DFT results

| compound | case | theory | remark | lg(k/s⁻¹) for the reaction starting from the adsorbed state, 250 °C |
|---|---|---|---|---|
| a-HfO2 (6.7 OH/nm²) | reaction Hf(NEtMe)4 → HfC12H32N4(H)* (in which the surface's O-H bond parts, with what it took from the surface in brackets; Hf(NEtMe)4 = tetrakis(ethylmethylamido)hafnium), 10 Pa gas pressure, 1.19 nm² cell | transition-state theory on rev-vdW-DF2//r2SCAN+rVV10 | this method missed its lab check on sticking probabilities; crowded by its periodic images; includes a rearrangement of the surface; one patch of a glass that a learned potential made; with estimated vibrations | 7.4 |
| clean (110) facet of W | reaction [C2H3O2]* + Hf(MeCp)2Me2 → Me* + [C2H3O2]Hf(MeCp)2Me* (Hf(MeCp)2Me2 = dimethylbis(methylcyclopentadienyl)hafnium) at a full inhibitor layer of acetic acid (bound by AcOH → C2H3O2* + ½ H2; 7.4 per nm²), 10 Pa gas pressure, 1.48 nm² cell | transition-state theory on optB88-vdW//r2SCAN+rVV10 | not checked against measurements; from a constrained structure, not a true saddle; its electronic state is in doubt; with estimated vibrations | -54.1 |
| bare Cu(111) | reaction Ru(tmm)(CO)3 → Ru(tmm)(CO)2* + CO* (Ru(tmm)(CO)3 = tricarbonyl(trimethylenemethane)ruthenium) at a full inhibitor layer of 1,2,4-triazole (bound by triazole → C2H2N3* + ½ H2; 5.4 per nm²), less one molecule per cell,, 1.48 nm² cell, gas at 10 Pa | transition-state theory on rev-vdW-DF2//r2SCAN+rVV10 | not checked against measurements; a spectator ligand has slipped on or left its metal; from a constrained structure, not a true saddle; the inhibitors move aside, over an unknown barrier; with estimated vibrations | -4.9 |
| clean (0001) facet of Ru | reaction [C4H9Si]H* + Hf(NMe2)4 → [C4H9Si]Hf(NMe2)3* + HNMe2 (Hf(NMe2)4 = tetrakis(dimethylamido)hafnium) at a full inhibitor layer of butylsilane (bound by SiH3(nBu) → SiC4H10* + H2; 6.3 per nm²), 10 Pa gas pressure, 1.57 nm² cell | transition-state theory on rev-vdW-DF2//r2SCAN+rVV10 | not checked against measurements; from a constrained structure, not a true saddle; the reference layer relaxed to a lower form; with estimated vibrations | -101.5 |
| a-SiO2 (4.1 OH/nm²) | reaction O-[C3H9Si]* + LaCp3 → O-La(C5H5)2* + [C3H9Si]C5H5 (LaCp3 = tris(cyclopentadienyl)lanthanum) at a full inhibitor layer of (dimethylamino)trimethylsilane (bound by SiMe3(NMe2) + H* → SiC3H9* + C2H7N; 2.8 per nm²), less one molecule per cell,, 10 Pa gas pressure, 1.45 nm² cell | transition-state theory on HSE06-D3(BJ)//r2SCAN+rVV10 | not checked against measurements; one patch of a glass that a learned potential made; the slab has a lower form; with estimated vibrations | -19.7 |